Compound & Space group & Case & Method & Remark & Result \\
\hline
CsRbAuP & Amm2 & neutral Au-on-Cs antisite, 32-atom cell, from the pure elements & HSE & doubtful: it includes the strain energy of another functional's geometry & ΔE_f 0.31 eV \\
ordered Ba0.125Sr0.875TiO3 & Pm-3m & neutral Sr vacancy (site 3 of 3), 40-atom simulation cell, with respect to the elemental phases & SevenNet-l3i5 (machine-learned potential) & - & ΔE_f 8.20 eV \\
Ba2CuO3 & Immm & Ti atom occupying a Ba lattice site, site fraction 1/10 & r²SCAN & - & average nearest-neighbor distance at the 7-coordinate dopant site 2.299 Å; relative variation of the volume per atom -0.544 % \\
Ti2V4W3 & P-3m1 & (10-11) surface, 10.2 Å film & vdW-DF-C09 & doubtful: it includes the strain energy of another functional's geometry & surface energy 3.27 J/m2 \\
La2Au3ZnGa4 & P-4m2 & neutral La-on-Au antisite (4-fold site), 30-atom simulation cell, with respect to the elemental phases & r²SCAN & - & ΔE_f 2.01 eV \\
FrK2AgAu2Bi2 & C2/m & - & GAM & - & effective mass of electrons 0.15 m_e \\
In5GaP5As & Pmm2 & neutral In vacancy (site 5 of 5), 24-atom simulation cell, with respect to the elemental phases & rMS-RPBEl & doubtful: it includes the strain energy of another functional's geometry & ΔE_f 3.17 eV \\
RuFeP2 & Pmc21 & Co substituting for Fe, 1 in 8 & GGA-PBEsol & - & lattice constant a 3.069 Å; b 5.942 Å; cell parameter along the c axis 5.283 Å; average nearest-neighbor distance at the 6-coordinate dopant site 2.288 Å; relative variation of the volume per atom 0.201 % \\
Na3Ca3AlP4 & P63mc & neutral native P interstitial, 44-atom simulation cell & DFT-LDA & doubtful: the moment doesn't fit the electron count, so bands are partly filled on this k-mesh & total spin magnetic moment of the cell 0.794 μB; maximum local spin moment 0.395 μB \\
LaCu2GaSn & P4/nmm & - & PBEsol+D3(BJ) & doubtful: it includes the strain energy of another functional's geometry & ΔE_f -0.48 eV atom⁻¹ \\
TiTa2 & I4/mmm & (110) facet, 11.6 Å thin film & r²SCAN & - & ⟨d_NN⟩ 2.747 Å; geometric slab thickness excluding atomic radii 9.203 Å; minimum interatomic distance 2.712 Å \\
NbWC2 & Imm2 & - & HSE & - & density of states within about 0.4 eV of the Fermi energy 0.429 states/eV per atom \\